Calculated properties

[r2SCAN meta-GGA] In2SnS4 (Fd-3m): net magnetic moment μ = 0.00 μB per atom
[HSE06 hybrid DFT] TlCu2TaTe4 (Ama2): calculated smallest valence-to-conduction band separation at the same k-point = 1.46 eV
[r²SCAN+D4] Li6BiTe2 (P-3m1): maximum local moment m_max = 0.08 Bohr magnetons, magnetization = 0.01 T, abs((N_↑ − N_↓)/(N_↑ + N_↓)) at EF = 14 %
[phonons alone in r²SCAN, at 300 K] Sc2Mg7N (P-3m1), spin-orbit: if heavy: phonon-limited electrical resistivity at 300 K (r2SCAN, including any spin-orbit correction) = 14.00 uOhm cm, electron mean free path λ at 300 K (r2SCAN, with any SOC correction) = 11.1 nm
[Boltzmann equation in the hybrid HSE06] Rb2WO3(TeO3) (P2_13), temperature: 300: average lattice thermal conductivity at 300 K (HSE06) = 0.67 W/mK, lowest directional lattice thermal conductivity at 300 K from the Boltzmann transport equation with HSE06 = 0.67 W/mK, lattice thermal conductivity anisotropy ratio κ_max/κ_min at 300 K (BTE, HSE06) = 1.00, mean relative phonon linewidth at 300 K (BTE, HSE06) = 7.74 %, relative weight of the Wigner coherence term in κ_lat at 300 K (BTE with the HSE06 hybrid functional) = 62.39 %
[r2SCAN meta-GGA] (1 0 1) LiCrO2 surface (Pnma): ionization potential (IP) = 3.11 eV
[r2SCAN meta-GGA] BaCu4Al4 (I4/mmm), (103) surface: surface energy = 0.99 J/m2
[r2SCAN meta-GGA] (1 0 0) Zn2BiSb3 surface (P2_1/c): surface energy = 0.22 J/m2